Computed values

Q: What does r2SCAN meta-GGA give for a neutral H interstitial in Mg6CdZnO8 [P2/m] (32-atom cell)?
A: The greatest distance moved by any host atom is 0.351 Å.

Q: What does DFT (PBE) give for the neutral Si self-interstitial in Si (silicon) [I4₁/amd] (+1% biaxial strain in the (001) plane, 32-atom supercell)?
A: The greatest distance moved by any host atom is 0.109 Å.

Task: estimate the DFT (PBE) result for a neutral C-on-Si antisite in SnSi3CGe3 [R3m] (32-atom cell).
Answer: greatest distance moved by any host atom 0.428 Å

Task: estimate the DFT (PBEsol) result for a neutral Sn interstitial in SnSi2Ge3 [P3m1] (24-atom cell).
Answer: greatest distance moved by any host atom 2.161 Å

Q: What does DFT (PBEsol) give for a neutral In interstitial in CuPt-ordered InGaAs2 [R3m] (28-atom cell)?
A: The greatest distance moved by any host atom is 1.593 Å.

Task: estimate the DFT (PBEsol) result for the neutral C self-interstitial in Zr₃CN [R3̄] (30 atoms per supercell).
Answer: greatest distance moved by any host atom 0.129 Å

Task: estimate the PBE+D3(BJ) result for a neutral Se interstitial in ZrSeTe [P3m1] (27-atom cell).
Answer: greatest distance moved by any host atom 0.454 Å

Q: What does r2SCAN meta-GGA give for the neutral Ga self-interstitial in Ga₄Al₂P₅N [C2] (36 atoms per supercell)?
A: The greatest distance moved by any host atom is 0.244 Å.

Task: estimate the DFT (PBE) result for neutral H at an interstitial site in β-indium(I) chloride (24 atoms per supercell).
Answer: greatest distance moved by any host atom 2.256 Å

Q: What does DFT (PBEsol) give for the neutral O self-interstitial in rutile germanium dioxide [P4₂/mnm] (-0.5% biaxial strain in the (001) plane, 24-atom supercell)?
A: The greatest distance moved by any host atom is 0.591 Å.

Task: estimate the r2SCAN+D3(BJ) result for the neutral Se self-interstitial in BiSeI (bismuth selenoiodide) [Pnma] (24 atoms per supercell).
Answer: greatest distance moved by any host atom 0.754 Å

Q: What does DFT (PBEsol) give for the neutral Ge self-interstitial in orthorhombic magnesium germanium nitride [Pna2₁] (32 atoms per supercell)?
A: The greatest distance moved by any host atom is 1.158 Å.

Task: estimate the DFT (PBE) result for the neutral Al self-interstitial in Al₃P₂As [P1] (24 atoms per supercell).
Answer: greatest distance moved by any host atom 0.174 Å

Q: What does DFT (PBEsol) give for a neutral O interstitial in ceria (CeO2) [Fm-3m] (24-atom cell)?
A: The greatest distance moved by any host atom is 0.169 Å.

Task: estimate the DFT (PBEsol) result for neutral H at an interstitial site in GeSi₂ [C2/m] (36 atoms per supercell).
Answer: greatest distance moved by any host atom 0.501 Å

Task: estimate the DFT (PBE) result for neutral N at an interstitial site in tetragonal iron disilicide (24 atoms per supercell).
Answer: greatest distance moved by any host atom 0.307 Å